{"formula": "SnWMoSe₃S₃", "sg": "Cm", "xc": "PET-OMat-S (machine-learned potential)", "remark": "doubtful: it includes the strain energy of another functional's geometry", "mixing energy relative to SnWMoS₆ and SnWMoSe₆ in the Cm structure [meV/atom]": 4.367}
{"formula": "SnWMoSeS₅", "sg": "Cm", "xc": "PET-OMat-S (machine-learned potential)", "remark": "doubtful: it includes the strain energy of another functional's geometry", "mixing energy relative to SnWMoS₆ and SnWMoSe₆ in the Cm structure [meV/atom]": -4.869}